Task: estimate the B2GP-PLYP-D3(BJ)//ωB97X-D3(BJ) result for the dissociative attachment process e + TiF2(NH2) → F⁻ + TiF(NH2) in the gas phase (remark: not checked against measurements).
Answer: thermochemical threshold energy at 0 K 3.13 eV

Q: What does r2SCAN+rVV10 give for the reaction SiCl2(g) + Cl* → SiCl3* (insertion in a surface bond) at a surface Si atom on Si(001)-(2×1):Cl with a single Ge atom directly beneath the reaction site (2.36 nm² cell) (remark: not checked against measurements)?
A: The adsorption energy before reaction (negative if bound) is -0.28 eV and the reaction energy (from the separated reactants to the product) is -1.68 eV.